Simulation summary

According to r²SCAN, LaRh2SnP (P4/nmm) has a reflectivity at 450 nm of 43 %, a reflectivity at 550 nm of 47 %, a reflectivity at 633 nm of 48 % and a reflectivity at 650 nm of 49 %.